| Crystal | Space group | Case | Method | Calculated lowest direct bandgap [eV] | experiment |
|---|---|---|---|---|---|
| BiSbSeTe₂ | No. 160 | two-dimensional crystal, number of layers: 3 | HSE | 0.289 | - |
| GeSiO₄ | No. 65 | (0 1 0) surface plane, 6.1 Å thick | MS2 | 2.977 | - |
| Bi₄SSe₅ | No. 6 | - | PBE+D3(BJ) | 0.305 | - |
| Bi₂Se₃ | No. 62 | - | HSE | 1.436 | Bi2Se3 (R-3m): band gap 0.3 eV (298 K) |